Simulation summary

When a neutral interstitial N atom in cubic Mg$_7$Au in Fm-3m (64-atom cell) is calculated with HISS (remark: doubtful: the cell's symmetry or starting geometry may have kept it from a lower structure), the mean density of states in a window of roughly ±0.4 eV centred on E$_F$ is 0.350 states/eV per atom.
We ran mBEEF on neutral Pd on the Al site in tetragonal Mg$_5$PdAl in P4/mmm (56-atom cell) and found that its mean density of states in a window of roughly ±0.4 eV centred on E$_F$ is 0.349 states/eV per atom.
We ran DFT-PBEsol on monoclinic MoTaNbAlC$_3$ in Pm and found that its mean density of states in a window of roughly ±0.4 eV centred on E$_F$ is 0.364 states/eV per atom and its MoNb$_2$AlC$_3$–MoTa$_2$AlC$_3$ mixing energy (R3m endmembers as reference) is -0.935 meV/atom.
We ran DFT-PBEsol on tetragonal WMo$_3$Ge$_5$Si$_3$ in P4mm and found that its mean density of states in a window of roughly ±0.4 eV centred on E$_F$ is 0.208 states/eV per atom.
We ran HISS on Au substituting for Ni (site 2 of 2) in Pt2Ni3Cu5 in P-6m2 (16.7% Au) and found that its mean density of states in a window of roughly ±0.4 eV centred on E$_F$ is 0.253 states/eV per atom and its highest spin moment of any atom is 1.314 Bohr magnetons.
When a P substitutional on N (site 2 of 2) in monoclinic Zr$_3$Ti$_2$TaN$_6$ in C2/m (1 in 18) is calculated with DFT-r2SCAN, the mean density of states in a window of roughly ±0.4 eV centred on E$_F$ is 0.393 states/eV per atom.
We ran SG4 on a neutral native Ru interstitial in monoclinic Y$_3$Ru$_3$Zn$_8$ in C2/m (28-atom cell) and found that its mean density of states in a window of roughly ±0.4 eV centred on E$_F$ is 0.599 states/eV per atom.
When neutral P on the Cu site in trigonal Eu$_3$Cu$_2$Zn$_2$P$_4$ in P-3m1 (33-atom cell) is calculated with DFT-HSE06, the mean density of states in a window of roughly ±0.4 eV centred on E$_F$ is 0.098 states/eV per atom, the electron spin polarization in an energy window around E$_F$ is 64.48 %, the total spin magnetic moment of the cell is 63 Bohr magnetons and the highest spin moment of any atom is 6.906 Bohr magnetons.
When a Cd substitutional on In in tetragonal RuIn$_2$ in P4/mmm (1 in 16) is calculated with DFT-PBEsol, the mean density of states in a window of roughly ±0.4 eV centred on E$_F$ is 0.477 states/eV per atom.
When NbCoP in Pnma is calculated with mBEEF, the mean density of states in a window of roughly ±0.4 eV centred on E$_F$ is 0.679 states/eV per atom.
When tetragonal YCu$_2$Ga$_2$ in P4/nmm is calculated with DFT-r2SCAN, the mean density of states in a window of roughly ±0.4 eV centred on E$_F$ is 0.432 states/eV per atom.
We ran DFT (LDA) on Mg2ZrAgAuGa2 in P2/m and found that its mean density of states in a window of roughly ±0.4 eV centred on E$_F$ is 0.440 states/eV per atom.